{"compound": "TaNbAs2", "space_group": "Imm2", "system": "+1% biaxial strain in the (001) plane", "method": "PBEsol", "strain-induced change in total energy [meV atom⁻¹]": 3.062, "mean in-plane stress σ∥ (positive = tensile) [GPa]": 2.931}
{"compound": "PtAgCu2", "space_group": "R-3m", "system": "+1.6% uniaxial strain along [0001]", "method": "PBE", "density of electronic states g(E) within roughly 0.2 eV on either side of the Fermi level [states/eV per atom]": 0.371, "longitudinal stress in uniaxial tension (+) or compression (−) [GPa]": 2.838}
{"compound": "Ge3Hf3N8", "space_group": "Pm", "method": "PBEsol", "effective mass of electrons [mₑ]": 0.41}
{"compound": "Mg2Zn3O5", "space_group": "Cm", "system": "+2.4% biaxial strain in the (001) plane", "method": "rigid-ion Morse (force field)", "cell volume per atom [A^3/atom]": 11.9}
{"compound": "Ag2Hg", "space_group": "P-6m2", "method": "PET-OMAD-S (machine-learned potential)", "cell volume per atom [A^3/atom]": 18.3}
{"compound": "Ru2Pt", "space_group": "Immm", "method": "SevenNet-l3i5 (machine-learned potential)", "cell volume per atom [A^3/atom]": 14.5}
{"compound": "Ba2FeNbO6", "space_group": "Pmm2", "method": "PBEsol", "net magnetization [μB/atom]": 0.43}
{"compound": "HfSiO4", "space_group": "Cmmm", "method": "SCAN", "directionally averaged hole effective mass (harmonic mean) [mₑ]": 1.686}